First-principles data

Within r2SCAN, BaMgAu2 (R-3m, no. 166) is found to have a calculated band gap with spin-orbit coupling of 0.00 eV.
Within r2SCAN, K3Sr(PO4)2 (C2/m, no. 12) is found to have a magnetic moment of 0.0 μB per atom.
RaSrEuBiO6 (P-1, no. 2) was studied in r2SCAN, where its nearest neighbours (Bi–O) equals 2.10 Å, its nearest neighbours (Eu–O) equals 2.26 Å, its nearest neighbours (Sr–O) equals 2.58 Å and its nearest neighbours (Ra–O) equals 2.81 Å.
Hf4MnIr2 (R-3m) was studied in r2SCAN, where its mean interband ε2 from 800 to 2500 nm equals 19.
Within r2SCAN+rVV10, NaAg2Br3 (I4/mmm, no. 139) is found to have an electrons per atom (filled shells, Ag 4d) of 9.9, a band centre from the valence band top (filled shells, Ag 4d) of -2.50 eV, an electrons per atom (filled shells, Br 4p) of 5.6 and a band centre from the valence band top (filled shells, Br 4p) of -2.88 eV.
K2ZnMnCl6 (R-3, no. 148) was studied in r2SCAN+U, where its volume equals 24 Å³ per atom.
Within r2SCAN, CrMnRu4 (Amm2, no. 38) is found to have a bulk modulus of 229 GPa.
GeSiCl (P-3m1) was studied in r2SCAN+SOC, where its r2SCAN gap with the coupling equals 1.34 eV.
Within HSE06, C9H8N4O2S (P-1, no. 2) is found to have a calculated band gap of 2.6 eV.
ScHfZn (I4mm) was studied in r2SCAN (remark: metallic, and in good metals electrons carry most of the heat), where its bulk over shear modulus equals 1.80, its longitudinal sound speed equals 4.44 km/s, its transverse sound speed equals 2.51 km/s, its mean sound speed equals 2.79 km/s, its Debye temperature equals 306 K and its minimum lattice thermal conductivity equals 0.72 W/(m K).
Hf6BSb2 (P-62m, no. 189) was studied in r2SCAN, where its electrons per atom (filled shells, Sb 5p) equals 3.5 and its band centre from the Fermi level (filled shells, Sb 5p) equals -4.22 eV.
Within r2SCAN, Mg3Pd2Ga4 (C2/m, no. 12) is found to have a wavelength (dip in reflectance) of 600 nm and a reflectance (dip in reflectance) of 63 %.